Simulation summary

[SCAN] Cs2GeCl4Br2(101) (I4/mmm, no. 139), 11.9-Å-thick slab: surface energy per unit area = 0.10 J/m²
[rev-vdW-DF2] Sc-Co-Al-Sn compound Sc3CoAl3Sn2 (P31m, no. 157), aluminum-site indium, sublattice concentration 1/9: density of states N(E) averaged over approximately EF ± 0.4 eV = 0.465 states/eV per atom
[PBEsol+DMFT] Co-Pt-Ni compound Co2PtNi2, (001) slab, t_film ≈ 8 Å, surface ∥ parent {110}_tet, Fe replacing the outermost Co: largest persistent d-electron local moment in the paramagnet = 2.892 Bohr magnetons, max. d-shell μ_inst = 3.001 Bohr magnetons
[PET-MAD-S 1.6 (machine-learned potential)] HgGa2Po4 (I-42m, no. 121): bulk modulus = 31 GPa
[DFT (PBEsol)] titanium molybdenum germanide TiMo2Ge6 (C222, no. 21), neutral titanium-on-germanium antisite (next to 5 Ge, 2 Mo and 3 Ti), 36-atom supercell: density of states N(E) averaged over approximately EF ± 0.4 eV = 0.408 states/eV per atom
[r2SCAN+rVV10] Sr3Fe2CoO9 (P-3m1): density of states N(E) averaged over approximately EF ± 0.4 eV = 0.245 states/eV per atom, spin polarization near EF = -33.77 %, largest atomic spin magnetic moment = 3.039 Bohr magnetons
[BEEF-vdW] double perovskite Ba2YMoO6(110), 11.8-Å-thick slab: density of states N(E) averaged over approximately EF ± 0.2 eV = 0.555 states/eV per atom
[MS0] Mg5Se4Te(100) (I-4m2, no. 119), 8.6-Å-thick slab: E_vac − E_VBM = 5.79 eV
[vdW-DF-cx] cadmium telluride CdTe (P4_2/mnm, no. 136), (100) face, 11.9-Å-thick slab: E_vac − E_VBM = 5.39 eV [measured: CdTe (phase not stated): ionisation energy 5.78 eV (photothreshold)]
[hybrid DFT (HSE06)] CaNi4Sn2 (I4/mcm), (101) surface, 5.4 Å film: WF = 3.79 eV
[DFT (r2SCAN)] vanadium rhodium carbide V2RhC (P6_3/mmc, no. 194): lattice constant a = 2.853 Å, length of lattice vector c = 12.89 Å
[HLE17] karrooite (MgTi2O5) (Cmcm, no. 63): computed max. energy gap near EF = 2.892 eV, computed HOMO-LUMO gap = 2.892 eV [measured: band gap 3.6 eV (298 K)]
[DFT (r2SCAN)] palladium indium fluoride Pd2InF8 (C2/m, no. 12), neutral fluorine-site vacancy (site 3 of 3), 33-atom simulation cell, with respect to the elemental phases: formation energy E_f = 2.97 eV
[hybrid DFT (HSE06)] Cu-Al compound Cu2Al (P-3m1, no. 164), (10-10) face, 10.7-Å-thick slab: WF = 4.46 eV
[r2SCAN+D3(BJ)-ATM] L12 TiAl3 (Pm-3m, no. 221), aluminum-site gold, sublattice concentration 1/24: substitution energy = -0.95 eV
[hybrid DFT (HSE06)] Sr2GeN2(110) (Cmce, no. 64), 4.8-Å-thick slab: conduction band minimum below the vacuum level = 1.46 eV